{"compound": "RbCl2", "space_group": "I4/mmm", "system": "F substituting for Cl (6-fold site), 1 in 20", "method": "DFT (PBEsol)", "ΔE_sub [eV]": -1.21}
{"compound": "ZrPdIn5", "space_group": "P4/mmm", "system": "Cu substituting for Pd, 1 in 4", "method": "DFT-LDA", "remark": "doubtful: it includes the strain energy of another functional's geometry", "ΔE_sub [eV]": 1.50}
{"compound": "V2Ir3Zn", "space_group": "P4/mmm", "system": "copper incorporated on the zinc sublattice, site fraction 1/4", "method": "DFT-LDA", "remark": "doubtful: it includes the strain energy of another functional's geometry", "ΔE_sub [eV]": 0.85}
{"compound": "Zr5Pb3P", "space_group": "P63/mcm", "system": "Se substituting for P, 1 in 4", "method": "r2SCAN meta-GGA", "ΔE_sub [eV]": 0.38}
{"compound": "NiAs-type TiSe", "system": "cadmium incorporated on the titanium sublattice, site fraction 1/18", "method": "DFT-LDA", "remark": "doubtful: it includes the strain energy of another functional's geometry", "ΔE_sub [eV]": 3.09}
{"compound": "SrPt3Si2", "space_group": "P6_3/mmc", "system": "cobalt incorporated on the platinum sublattice (7-fold site), site fraction 1/18", "method": "SevenNet-0 (machine-learned potential)", "ΔE_sub [eV]": 0.82}
{"compound": "Mg2Ni3As", "space_group": "R-3m", "system": "Cu substituting for Ni, 1 in 12", "method": "PET-OMat-S (machine-learned potential)", "ΔE_sub [eV]": 0.46}
{"compound": "InAlPSb", "space_group": "Pmc21", "system": "Si substituting for Sb, 1 in 8", "method": "SCAN+rVV10", "remark": "doubtful: it includes the strain energy of another functional's geometry", "ΔE_sub [eV]": 0.70}
{"compound": "PtTa2S6", "space_group": "C2/m", "system": "selenium incorporated on the sulfur sublattice (site 2 of 3), site fraction 1/18", "method": "HSE06+D3(BJ)", "ΔE_sub [eV]": 0.50}
{"compound": "Zr2Si", "space_group": "I4/mcm", "system": "nickel incorporated on the silicon sublattice, site fraction 1/8", "method": "TM", "remark": "doubtful: it includes the strain energy of another functional's geometry", "ΔE_sub [eV]": 2.27}
{"compound": "pyrochlore Y2Mo2O7", "system": "calcium incorporated on the yttrium sublattice, site fraction 1/8", "method": "BEEF-vdW", "remark": "doubtful: it includes the strain energy of another functional's geometry", "ΔE_sub [eV]": 0.91}
{"compound": "Ti3Sn", "space_group": "Pm-3m", "system": "potassium incorporated on the titanium sublattice, site fraction 1/24", "method": "HSE06 hybrid DFT", "ΔE_sub [eV]": 3.97}